hydroxylated α-cristobalite SiO2(101) (single silanols, 4.9 OH/nm²), band of the Si-O stretch of O bonded to Ga and Si (one mode per cell) at the reacting site after the step O-SiMe3* + GaMe3 → O-GaMe2* + SiMe4 (earlier: SiMe3(NMe2) binds at O-H and loses NMe2 as HNMe2), 1.6 nm² cell by PBEsol (remark: not checked against measurements; the product may have lower forms; rough, from few k-points) -> integrated IR absorption intensity per cell, summed over both in-plane polarisations 150 km/mol